Q: What does ωB97M-V/SMD//B3LYP-D4 give for HF2⁻-induced rupture of the Si–O linkage of Si(OH)3-OH in aqueous medium (6 extra explicit H2O, [etchant] = 1 M, associative pathway) (remark: this method missed its lab check)?
A: The gas-phase electronic contribution to ΔG‡ at 25 °C is -42.1 kJ mol⁻¹, the continuum solvation correction ΔΔG_solv to the free-energy barrier at 25 °C is 26.7 kJ mol⁻¹, the ΔZPVE term in ΔG‡ (25 °C) is 13.2 kJ mol⁻¹, the thermal enthalpy component of the free energy barrier at 25 °C is -3.1 kJ mol⁻¹ and the −TΔS‡ at 25 °C is 58.2 kJ mol⁻¹.

Task: estimate the ωB97M-V/SMD//B3LYP-D4 result for the reaction Si(OH)3-H + OH⁻ in water with N(CH3)4⁺, breaking the Si-H bond (3 more waters included explicitly, 1 mol dm⁻³ etchant with its components already associated, proceeds associatively) (remark: this method missed its lab check; B3LYP-D4 and ωB97M-V disagree, so the saddle may be misplaced).
Answer: gas-phase electronic contribution to ΔG‡ at 25 °C 78.2 kJ mol⁻¹, continuum solvation correction ΔΔG_solv to the free-energy barrier at 25 °C -17.5 kJ mol⁻¹, ΔZPVE term in ΔG‡ (25 °C) -10.3 kJ mol⁻¹, thermal enthalpy component of the free energy barrier at 25 °C -1.0 kJ mol⁻¹ and −TΔS‡ at 25 °C 1.9 kJ mol⁻¹

Task: estimate the ωB97M-V/SMD//B3LYP-D4 result for HF-induced splitting of Sc(OH)F(H2O)-OSc(OH)2(H2O) (Sc2O3 model cluster) at its Sc–O bond with H3O⁺ as co-reactant under aqueous conditions (extra explicit H2O: 3, etchant: 1 mol/L, preassociated, pathway: metal binds incoming ligand first) (remark: this method missed its lab check; another path, with a much lower barrier, may be taken instead; the metal has fewer neighbors than in many solids, so may react far more easily than its film; the metal may hold too few waters; ωB97M-V's barriers on metals are below measured ones; forms with a further bridge, which can be much lower, were left out).
Answer: gas-phase electronic contribution to ΔG‡ at 25 °C 15.8 kJ mol⁻¹, continuum solvation correction ΔΔG_solv to the free-energy barrier at 25 °C 38.5 kJ mol⁻¹, ΔZPVE term in ΔG‡ (25 °C) -8.5 kJ mol⁻¹, thermal enthalpy component of the free energy barrier at 25 °C 1.5 kJ mol⁻¹ and −TΔS‡ at 25 °C -3.3 kJ mol⁻¹

Task: estimate the ωB97M-V/SMD//B3LYP-D4 result for water-induced Ge–Si bond scission in aqueous GeH2(SiH3)-SiH3 (a molecular model of SiGe) (no further explicit waters, etchant at 1 mol/L, direct path with no adduct) (remark: this method missed its lab check; ωB97M-V's barriers for Ge and SiGe are far above those from measured etch rates).
Answer: gas-phase electronic contribution to ΔG‡ at 25 °C 207.2 kJ mol⁻¹, continuum solvation correction ΔΔG_solv to the free-energy barrier at 25 °C -20.0 kJ mol⁻¹, ΔZPVE term in ΔG‡ (25 °C) 3.6 kJ mol⁻¹, thermal enthalpy component of the free energy barrier at 25 °C -2.0 kJ mol⁻¹ and −TΔS‡ at 25 °C 25.8 kJ mol⁻¹

Q: What does ωB97M-V/SMD//B3LYP-D4 give for the aqueous reaction Si(NHSiH3)2(NH2)-NHSiH3 + F⁻ + NH4⁺ (Si–N cleavage, silicon nitride cluster model) (3 more waters included explicitly, 1 mol dm⁻³ etchant with its components already associated, proceeds associatively) (remark: this method missed its lab check; probably overstates the barrier, as another protonated group would leave first; ωB97M-V's Si-N barriers are far below those from measured etch rates)?
A: The gas-phase electronic contribution to ΔG‡ at 25 °C is 100.6 kJ mol⁻¹, the continuum solvation correction ΔΔG_solv to the free-energy barrier at 25 °C is -34.4 kJ mol⁻¹, the ΔZPVE term in ΔG‡ (25 °C) is -11.6 kJ mol⁻¹, the thermal enthalpy component of the free energy barrier at 25 °C is -2.8 kJ mol⁻¹ and the −TΔS‡ at 25 °C is 5.9 kJ mol⁻¹.

Q: What does ωB97M-V/SMD//B3LYP-D4 give for the aqueous cleavage of the Sn-O bond of Sn(OH)3-OSn(OH)3 (a cluster model of SnO2) by NH2OH (by its O) (3 further explicit waters, etchant at 1 mol/L, a path on which the metal first binds the new group) (remark: this method missed its lab check; the metal has fewer neighbors than in many solids, so may react far more easily than its film; the metal may hold too few waters; ωB97M-V's barriers on metals are below measured ones; forms with a further bridge, which can be much lower, were left out)?
A: The gas-phase electronic contribution to ΔG‡ at 25 °C is 40.5 kJ mol⁻¹, the continuum solvation correction ΔΔG_solv to the free-energy barrier at 25 °C is 9.1 kJ mol⁻¹, the ΔZPVE term in ΔG‡ (25 °C) is -6.1 kJ mol⁻¹, the thermal enthalpy component of the free energy barrier at 25 °C is 0.2 kJ mol⁻¹ and the −TΔS‡ at 25 °C is -1.9 kJ mol⁻¹.

Q: What does ωB97M-V/SMD//B3LYP-D4 give for the attack of HF2⁻(aq) that breaks the Ti–O bond of Ti(OSiH3)2(OH)-OSiH3 (a cluster representing titanium silicate) (3 additional explicit waters, etchant concentration 1 mol/L, via initial coordination of the entering group to the metal) (remark: this method missed its lab check; rough, as its top isn't a saddle; the metal has fewer neighbors than in many solids, so may react far more easily than its film; the metal may hold too few waters; ωB97M-V's barriers on metals are below measured ones; forms with a further bridge, which can be much lower, were left out)?
A: The gas-phase electronic contribution to ΔG‡ at 25 °C is 60.6 kJ mol⁻¹, the continuum solvation correction ΔΔG_solv to the free-energy barrier at 25 °C is -11.9 kJ mol⁻¹, the ΔZPVE term in ΔG‡ (25 °C) is -4.2 kJ mol⁻¹, the thermal enthalpy component of the free energy barrier at 25 °C is -1.8 kJ mol⁻¹ and the −TΔS‡ at 25 °C is 2.7 kJ mol⁻¹.

Q: What does ωB97M-V/SMD//B3LYP-D4 give for NH3-facilitated splitting of the Si(OH)3-OB(OH)2 cluster (borosilicate glass model) at its Si-O linkage by a water molecule in aqueous medium (3 extra explicit H2O, [etchant] = 1 M, associative pathway) (remark: this method missed its lab check)?
A: The gas-phase electronic contribution to ΔG‡ at 25 °C is -4.8 kJ mol⁻¹, the continuum solvation correction ΔΔG_solv to the free-energy barrier at 25 °C is -23.0 kJ mol⁻¹, the ΔZPVE term in ΔG‡ (25 °C) is 20.2 kJ mol⁻¹, the thermal enthalpy component of the free energy barrier at 25 °C is -6.2 kJ mol⁻¹ and the −TΔS‡ at 25 °C is 67.4 kJ mol⁻¹.

Task: estimate the ωB97M-V/SMD//B3LYP-D4 result for oxidation of the Si-H bond of Si(SiH3)(OH)2-H by H2O2 in F⁻-containing aqueous solution, Si(SiH3)(OH)2-H modelling Si (3 more explicit waters, c(etchant) = 1 mol/L, etchant preassembled, oxidation in multiple steps) (remark: this method missed its lab check; probably too high, as this functional overestimates saddles with a long O-O bond).
Answer: gas-phase electronic contribution to ΔG‡ at 25 °C -5.0 kJ mol⁻¹, continuum solvation correction ΔΔG_solv to the free-energy barrier at 25 °C 62.7 kJ mol⁻¹, ΔZPVE term in ΔG‡ (25 °C) -5.9 kJ mol⁻¹, thermal enthalpy component of the free energy barrier at 25 °C 0.1 kJ mol⁻¹ and −TΔS‡ at 25 °C 50.6 kJ mol⁻¹

Q: What does ωB97M-V/SMD//B3LYP-D4 give for the aqueous cleavage of the Si-O bond of SiF3-OAl(OH)3⁻ (a cluster model of a silicate of Al) by water (3 additional explicit water molecules, pure water, associative mechanism) (remark: this method missed its lab check; the metal has fewer neighbors than in many solids, so may react far more easily than its film; the metal may hold too few waters; forms with a further bridge, which can be much lower, were left out)?
A: The gas-phase electronic contribution to ΔG‡ at 25 °C is -40.6 kJ mol⁻¹, the continuum solvation correction ΔΔG_solv to the free-energy barrier at 25 °C is 19.0 kJ mol⁻¹, the ΔZPVE term in ΔG‡ (25 °C) is 12.7 kJ mol⁻¹, the thermal enthalpy component of the free energy barrier at 25 °C is -7.1 kJ mol⁻¹ and the −TΔS‡ at 25 °C is 64.1 kJ mol⁻¹.

Q: What does ωB97M-V/SMD//B3LYP-D4 give for NH3-facilitated splitting of the B(OH)F-OSi(OH)3 cluster (borosilicate glass model) at its B-O linkage by a water molecule in aqueous medium (3 extra explicit H2O, [etchant] = 1 M, associative pathway) (remark: this method missed its lab check)?
A: The gas-phase electronic contribution to ΔG‡ at 25 °C is 65.7 kJ mol⁻¹, the continuum solvation correction ΔΔG_solv to the free-energy barrier at 25 °C is -0.9 kJ mol⁻¹, the ΔZPVE term in ΔG‡ (25 °C) is -7.0 kJ mol⁻¹, the thermal enthalpy component of the free energy barrier at 25 °C is 1.5 kJ mol⁻¹ and the −TΔS‡ at 25 °C is -5.2 kJ mol⁻¹.

Task: estimate the ωB97M-V/SMD//B3LYP-D4 result for the aqueous cleavage of the Hf-O bond of Hf(OH)3-OAl(OH)2(H2O) (a cluster model of doped or mixed HfO2) by HF2⁻ (3 further explicit waters, etchant at 1 mol/L, a path on which the metal first binds the new group) (remark: this method missed its lab check; the metal has fewer neighbors than in many solids, so may react far more easily than its film; the metal may hold too few waters; ωB97M-V's barriers on metals are below measured ones; forms with a further bridge, which can be much lower, were left out).
Answer: gas-phase electronic contribution to ΔG‡ at 25 °C 52.8 kJ mol⁻¹, continuum solvation correction ΔΔG_solv to the free-energy barrier at 25 °C -12.2 kJ mol⁻¹, ΔZPVE term in ΔG‡ (25 °C) -2.0 kJ mol⁻¹, thermal enthalpy component of the free energy barrier at 25 °C -2.0 kJ mol⁻¹ and −TΔS‡ at 25 °C 4.3 kJ mol⁻¹

Q: What does ωB97M-V/SMD//B3LYP-D4 give for the aqueous oxidation of the Ge-Se bond of GeH2(OH)-SeGeH3 (a cluster model of GeSe) by H2O2 (3 further explicit waters, etchant at 1 mol/L, multistep oxidation) (remark: this method missed its lab check; B3LYP-D4 and ωB97M-V disagree, so the saddle may be misplaced; probably too high, as this functional overestimates saddles with a long O-O bond)?
A: The gas-phase electronic contribution to ΔG‡ at 25 °C is 33.3 kJ mol⁻¹, the continuum solvation correction ΔΔG_solv to the free-energy barrier at 25 °C is 59.3 kJ mol⁻¹, the ΔZPVE term in ΔG‡ (25 °C) is -2.7 kJ mol⁻¹, the thermal enthalpy component of the free energy barrier at 25 °C is 0.6 kJ mol⁻¹ and the −TΔS‡ at 25 °C is 52.5 kJ mol⁻¹.

Q: What does ωB97M-V/SMD//B3LYP-D4 give for the B(OH)2-OSi(OH)3 + HF2⁻ reaction in water (B–O cleavage, borosilicate glass cluster model) (no further explicit waters, etchant at 1 mol/L, associative path) (remark: this method missed its lab check; with so few waters the barrier may be far off)?
A: The gas-phase electronic contribution to ΔG‡ at 25 °C is 94.7 kJ mol⁻¹, the continuum solvation correction ΔΔG_solv to the free-energy barrier at 25 °C is -31.1 kJ mol⁻¹, the ΔZPVE term in ΔG‡ (25 °C) is -6.1 kJ mol⁻¹, the thermal enthalpy component of the free energy barrier at 25 °C is 1.2 kJ mol⁻¹ and the −TΔS‡ at 25 °C is -3.2 kJ mol⁻¹.

Task: estimate the ωB97M-V/SMD//B3LYP-D4 result for the aqueous Sc(OH)2(H2O)-NHSc(OH)2(H2O) + H3PO4 reaction (Sc–N cleavage, ScN cluster model) (3 additional explicit waters, etchant concentration 1 mol/L, via initial coordination of the entering group to the metal) (remark: this method missed its lab check; the metal has fewer neighbors than in many solids, so may react far more easily than its film; the metal may hold too few waters; ωB97M-V's barriers on metals are below measured ones; forms with a further bridge, which can be much lower, were left out).
Answer: gas-phase electronic contribution to ΔG‡ at 25 °C -19.5 kJ mol⁻¹, continuum solvation correction ΔΔG_solv to the free-energy barrier at 25 °C 94.2 kJ mol⁻¹, thermal enthalpy component of the free energy barrier at 25 °C -0.8 kJ mol⁻¹ and −TΔS‡ at 25 °C 1.9 kJ mol⁻¹

Task: estimate the ωB97M-V/SMD//B3LYP-D4 result for Si–O bond rupture on acid hydrolysis of Si(OH)3-OH with H3O⁺ in aqueous medium (6 extra explicit H2O, [etchant] = 1 M, associative pathway) (remark: this method missed its lab check; probably too high, as the hydronium must stay beside the bond).
Answer: gas-phase electronic contribution to ΔG‡ at 25 °C -49.8 kJ mol⁻¹, continuum solvation correction ΔΔG_solv to the free-energy barrier at 25 °C 42.9 kJ mol⁻¹, ΔZPVE term in ΔG‡ (25 °C) 12.2 kJ mol⁻¹, thermal enthalpy component of the free energy barrier at 25 °C -3.2 kJ mol⁻¹ and −TΔS‡ at 25 °C 59.4 kJ mol⁻¹

Task: estimate the ωB97M-V/SMD//B3LYP-D4 result for the Si–O bond-breaking reaction in the etching of SiO2 by aqueous HF2⁻ with NH4⁺, modeled by the Si(OSiH3)(OH)F-OSiH3 cluster (3 more waters included explicitly, 1 mol dm⁻³ etchant with its components already associated, proceeds associatively) (remark: this method missed its lab check).
Answer: gas-phase electronic contribution to ΔG‡ at 25 °C -41.7 kJ mol⁻¹, continuum solvation correction ΔΔG_solv to the free-energy barrier at 25 °C 12.2 kJ mol⁻¹, ΔZPVE term in ΔG‡ (25 °C) 12.4 kJ mol⁻¹, thermal enthalpy component of the free energy barrier at 25 °C -2.3 kJ mol⁻¹ and −TΔS‡ at 25 °C 60.3 kJ mol⁻¹

Q: What does ωB97M-V/SMD//B3LYP-D4 give for the aqueous cleavage of the Si-N bond of Si(OSiH3)3-NHSiH3 (a cluster model of silicon oxynitride) by OH⁻ with N(CH3)4⁺ (3 further explicit waters, etchant at 1 mol/L, its parts already together, associative path) (remark: this method missed its lab check; ωB97M-V's Si-N barriers are far below those from measured etch rates)?
A: The gas-phase electronic contribution to ΔG‡ at 25 °C is 21.5 kJ mol⁻¹, the continuum solvation correction ΔΔG_solv to the free-energy barrier at 25 °C is 42.1 kJ mol⁻¹, the ΔZPVE term in ΔG‡ (25 °C) is -13.0 kJ mol⁻¹, the thermal enthalpy component of the free energy barrier at 25 °C is -0.9 kJ mol⁻¹ and the −TΔS‡ at 25 °C is 1.9 kJ mol⁻¹.

Task: estimate the ωB97M-V/SMD//B3LYP-D4 result for Br2 oxidation of the Ge–Ge linkage of GeH2(GeH3)-GeH3 (a molecular model of germanium) in water (one-step oxidation pathway at c_etchant = 1 M, model with 3 additional explicit H₂O) (remark: this method missed its lab check; ωB97M-V's barriers for Ge and SiGe are far above those from measured etch rates).
Answer: gas-phase electronic contribution to ΔG‡ at 25 °C 92.3 kJ mol⁻¹, continuum solvation correction ΔΔG_solv to the free-energy barrier at 25 °C -44.0 kJ mol⁻¹, ΔZPVE term in ΔG‡ (25 °C) 3.4 kJ mol⁻¹, thermal enthalpy component of the free energy barrier at 25 °C 3.3 kJ mol⁻¹ and −TΔS‡ at 25 °C 48.8 kJ mol⁻¹

Task: estimate the ωB97M-V/SMD//B3LYP-D4 result for the aqueous cleavage of the Si-Si bond of SiH(OSiH3)(SiH3)-SiH3 (a cluster model of silicon's native oxide) by HF with H3O⁺ (3 extra explicit H2O, [preassociated etchant] = 1 M, direct route, no adduct) (remark: this method missed its lab check).
Answer: gas-phase electronic contribution to ΔG‡ at 25 °C 124.0 kJ mol⁻¹, continuum solvation correction ΔΔG_solv to the free-energy barrier at 25 °C -74.5 kJ mol⁻¹, ΔZPVE term in ΔG‡ (25 °C) 16.9 kJ mol⁻¹, thermal enthalpy component of the free energy barrier at 25 °C -2.9 kJ mol⁻¹ and −TΔS‡ at 25 °C 63.2 kJ mol⁻¹

Q: What does ωB97M-V/SMD//B3LYP-D4 give for the wet-etch step in which H3PO4 cleaves the Si-O bond of Si(CF3)(OH)2-OSiH3, a cluster representing a low-κ film or a silane monolayer, in aqueous solution (3 extra explicit H2O, [etchant] = 1 M, associative pathway) (remark: this method missed its lab check)?
A: The gas-phase electronic contribution to ΔG‡ at 25 °C is -86.3 kJ mol⁻¹, the continuum solvation correction ΔΔG_solv to the free-energy barrier at 25 °C is 54.6 kJ mol⁻¹, the ΔZPVE term in ΔG‡ (25 °C) is 13.2 kJ mol⁻¹, the thermal enthalpy component of the free energy barrier at 25 °C is -5.3 kJ mol⁻¹ and the −TΔS‡ at 25 °C is 71.1 kJ mol⁻¹.

Task: estimate the ωB97M-V/SMD//B3LYP-D4 result for the Si-Si bond-cleavage reaction of SiF3-SiH2PH2 with HF2⁻ in aqueous medium (P-doped Si cluster model) (3 extra explicit H2O, [etchant] = 1 M, associative pathway) (remark: this method missed its lab check).
Answer: gas-phase electronic contribution to ΔG‡ at 25 °C 83.4 kJ mol⁻¹, continuum solvation correction ΔΔG_solv to the free-energy barrier at 25 °C -34.1 kJ mol⁻¹, ΔZPVE term in ΔG‡ (25 °C) 0.1 kJ mol⁻¹, thermal enthalpy component of the free energy barrier at 25 °C -4.0 kJ mol⁻¹ and −TΔS‡ at 25 °C 9.4 kJ mol⁻¹